crystal, symmetry, method, wavenumber of the lowest-lying q = 0 optical phonon computed with an ML potential (negative for an unstable mode) [cm-1], MLIP highest zone-center phonon frequency without the non-analytical correction [cm-1], MLIP-predicted frequency of the softest cell-doubling mode (negative for an unstable mode) [cm-1], "frequency of the most unstable phonon mode with a machine-learned interatomic potential (negative, or 0 if all modes are stable) [cm-1]", highest phonon wavenumber calculated with a machine-learning force field [cm-1], ⟨ωph⟩ (ML potential) [cm-1]
orthorhombic HfAl3Si, Pmmn, "PET-MAD, harmonic, on a structure that the potential relaxed and DFT didn't", 72, 408, 27, 0, 408, 232
MgFeGa, Cmcm, "PET-OMat, harmonic, on a structure that the potential relaxed and DFT didn't", 83, 300, 52, 0, 300, 179